[ωB97X-D3(BJ)] the gas-phase protolysis ScBr3 + PH3 → Sc(PH2)Br2 + HBr: Sc–Br interatomic distance for the bond that reacts in the first reactant = 2.41 Å, Mayer bond order (MBO) of the reactive Sc–Br bond in the first reactant = 1.12, Hirshfeld atomic charge on scandium in reactant 1 = 0.59 e, d(H–P) of the reacting bond in the second reactant = 1.42 Å, MBO of the reacting H–P bond in reactant 2 = 0.98